Simulation summary

ZB GaAs, vacancy-Se pair (V_Ga–Se_As) | HSE06 | E(0/-1) - E_VBM: 0.26 eV | E_CBM - E(0/-1): 1.09 eV | E(-1/-2) - E_VBM: 0.46 eV | E_CBM - E(-1/-2): 0.89 eV
ordered Mg0.5Zn0.5Se [P-4m2, no. 115], native Se interstitial (Se_i), defect formation energy minimized over growth conditions | r²SCAN+rVV10 with HSE06 band edges (remark: further charges may be stable) | energy of formation for net charge -2 with the electron chemical potential at the VBM: 7.22 eV